{"compound": "Mo2STe3", "space_group": "Imm2", "system": "+1% biaxial strain in the (010) plane, other dimensions held", "method": "r2SCAN+rVV10", "⟨dNN⟩ [Å]": 2.625, "shortest Te–X distance (X in the first shell) [Å]": 2.705, "maximum distance from Te to its first-shell neighbors [Å]": 2.746}
{"compound": "Mg6Se5Te", "space_group": "R3", "method": "DFT-LDA", "conduction-band effective mass [mₑ]": 0.18}